Calculated properties

[r2SCAN molecular dynamics] Sb2Te3, recoiling Te atom, tetradymite structure, bonded to 3 Sb, 140-atom cell at 0 K, at r2SCAN+rVV10's lattice, kicked about 3° off [10-10], 64° from pointing at a bonded neighbour, on a line that passes 1.8 Å from the Sb atom 4.9 Å ahead (remark: not checked against measurements; from the kinematics of one head-on collision with a free atom): threshold H ion energy for any lasting displacement damage = 255 eV, threshold He ion energy for any lasting displacement damage = 67.2 eV, threshold B ion energy for any lasting displacement damage = 27.5 eV, threshold F ion energy for any lasting displacement damage = 17.6 eV, threshold Ar ion energy for any lasting displacement damage = 10.9 eV, threshold As ion energy for any lasting displacement damage = 8.51 eV